First-principles data

[PET-OMat-S (machine-learned potential)] BaSrZr₂O₆ (space group #123): average volume per atom = 14.9 Å3/atom
[SevenNet-l3i5 (machine-learned potential)] ordered Hf₀.₇₅Zr₀.₂₅O₂ (space group #121): ΔEf = -3.45 eV/atom
[GW (G0W0@PBE)] zinc-blende ZnSe, -1% uniaxial strain along [111]: calculated band gap = 2.34 eV [experiment: unstrained ZnSe (F-43m): band gap = 2.69 eV]
[PET-MAD-S 1.6 (machine-learned potential)] wurtzite CdTe: lowest optical phonon frequency at Γ (imaginary shown as negative) = 30.29 cm-1